Calculated properties

Pt3S2Te4, 2D slab
functional: r²SCAN
formation enthalpy: -0.4 eV per atom

tetragonal TiTaMoAl (No. 99)
functional: r²SCAN
length of lattice vector a: 3.274 Å
c: 6.106 Å

(10-10)-oriented trigonal ScIn2N3 surface (No. 164), film 5.6 angstroms in thickness
functional: SCAN+rVV10
workfunction: 5.3 eV

(10-10)-oriented hexagonal Hf6ZnSn2 surface (No. 189), film 13.2 angstroms in thickness
functional: r²SCAN
⟨dNN⟩: 2.827 Å
film thickness t from the outermost nuclear positions: 11.42 Å
shortest interatomic contact: 2.653 Å